DFT results

We ran r2SCAN meta-GGA on Ag<sub>2</sub>Zr (No. 139) and found that its magnetization M is 0.00 μB/atom. We ran r2SCAN meta-GGA on Ca2Ir3O8 (C2/m) and found that its magnetization M is 0.00 μB/atom. When Mn<sub>4</sub>PaGdSi<sub>4</sub> (No. 123) is calculated with r2SCAN meta-GGA, the magnetization M is 0.74 μB/atom. We ran r2SCAN meta-GGA on YbEu<sub>2</sub>SbO<sub>6</sub> (No. 14) and found that its magnetization M is 1.30 μB/atom.